The (10-14) surface of ZrNbC2 (space group R-3m) (sites: 1) was studied in RPA, on RPBE's structures, where its adsorption energy of H in the RPA equals -0.02 eV, its adsorption energy of OH in the RPA equals -0.38 eV and its adsorption energy of H less that of OH in the RPA equals 0.36 eV.
Within r2SCAN, Zr4CoCu (space group P4/mcc) is found to have a density of 7.21 g/cm³, an energy above competing phases of 29 meV/atom, a cohesive energy of 5.37 eV/atom and a states at Fermi level of 0.96 per eV per atom.
Interstitial cobalt in MgCdZn2Se4 (space group I-42m) was studied in r2SCAN+rVV10, where its volume that one added Co atom takes up equals 15.5 Å³ and its change of the cell's net moment with one Co atom added equals 1.07 μB.
NaMoO2(AsO4) (space group Pna21) was studied in r2SCAN, where its calculated band gap equals 2.93 eV.
Within r2SCAN, Ba2Ga6O11 (space group Pnnm) is found to have a volume of 13.6 Å³/atom.
LiCa26O27 (space group Fm-3m) was studied in r2SCAN, where its bulk modulus equals 114 GPa.
Within r2SCAN, a neutral lanthanum vacancy defect in LaAu (space group Pnma) (La-rich limit) is found to have a formation energy of 2.57 eV.
Within r2SCAN+rVV10, the AgAlSeS(20-1) surface (space group Cc) is found to have a surface energy of 0.62 J/m2.
Within r2SCAN+rVV10, α-quartz-type BPO4 is found to have a magnetic moment of 0.00 μB/atom.
Within r2SCAN+rVV10, the (100) surface of MgZn4O5 (space group I-4m2) is found to have a surface energy of 1.41 J/m2.
the Zr4PtGa(221) surface (space group P4/mcc) was studied in r2SCAN, where its surface energy equals 1.88 J/m2.
Within r2SCAN, the LiAgMgI4(001) surface (space group I-4) (remark: may be polar) is found to have a surface energy of 0.24 J/m2.
Within HSEsol, Zn8Ge8Sb15P (space group C2) is found to have a density of 5.66 g/cm³ and an energy above competing phases of 28 meV/atom.
Within r2SCAN+rVV10, LiAsF6 (space group R-3) is found to have a density of 3.70 g/cm³, an energy above competing phases of -141 meV/atom and a cohesive energy of 3.88 eV/atom.
Interstitial zinc in orthorhombic BiTaO4 was studied in the study of a defect (r2SCAN, against HSE06's band edges), where its defect's formation energy in mid-gap, under the growth that favours it equals 0.66 eV and its interstitial's formation energy in mid-gap, from its element equals -0.20 eV.
Within r2SCAN, the Zr2Ni2Ag(211) surface (space group P4/mbm) (NM calculation) is found to have a work function of 3.81 eV.